First-principles data

## trigonal CaGdCu2Ge2 (No. 164)
DFT (r2SCAN) results
bulk modulus B0: 74 GPa

## tetragonal ordered Mg0.5Zn0.5O (No. 141)
DFT-PBE results
bulk modulus B0: 157 GPa

## orthorhombic Cs2CdO2 (No. 60)
r2SCAN+rVV10 results
bulk modulus B0: 41 GPa

## Zr3O4S2 (P-3m1)
DFT (r2SCAN) results
bulk modulus B0: 42 GPa

## Eu3Y3O2N4 (P4/mmm)
DFT (r2SCAN) results
bulk modulus B0: 134 GPa

## PbCdS2 (R-3m)
r2SCAN+rVV10 results
bulk modulus B0: 72 GPa

## trigonal CaBe2N2 (No. 164)
DFT (r2SCAN) results
bulk modulus B0: 165 GPa

## hexagonal EuHgSn (No. 186)
r2SCAN+rVV10 results
bulk modulus B0: 52 GPa